vdW-DF2 gives Hg2Zn3Se2STe2 in Cm an energy of formation of -0.39 eV/atom.
DFT-PBEsol predicts that CdZnSe2 in Pmn21 has an energy of formation of -0.60 eV/atom.
DFT-PBEsol gives palladium silicide (Pd₂Si) in P4/nmm an energy of formation of -0.69 eV/atom. When Pd2Si (P-62m) is measured, the formation enthalpy is -240.2 kJ/mol.
DFT-r2SCAN gives AsBiNa₆ in P6̄m2 an energy of formation of -0.51 eV/atom.
rVV10 gives Pd2SeTe3 in P21 an energy of formation of -0.24 eV/atom.
DFT-PBEsol predicts that bismuth indate (BiInO₃) in Pna2₁ has an energy of formation of -1.47 eV/atom.
vdW-DF-C09 predicts that MnFe2Co in P-6m2 (remark: doubtful: it includes the strain energy of another functional's geometry) has an energy of formation of -0.02 eV/atom.
DFT (LDA) predicts that Ni₃PtS₄ in Fmmm (remark: doubtful: it includes the strain energy of another functional's geometry) has an energy of formation of -0.44 eV/atom.
optB86b-vdW predicts that Hf₆Sn₂Zn in P6̄2m (remark: doubtful: it includes the strain energy of another functional's geometry) has an energy of formation of -0.29 eV/atom.
DFT-HSE06 gives a sheet of CaClSTl in R3m (1 layer) (remark: doubtful: it includes the strain energy of another functional's geometry) an energy of formation of -1.65 eV/atom.
DFT-PBEsol gives Ag₂Au₃In in Pmmn an energy of formation of -0.10 eV/atom.
vdW-DF predicts that orthorhombic perovskite NaO₃Os (remark: doubtful: it includes the strain energy of another functional's geometry) has an energy of formation of -1.45 eV/atom.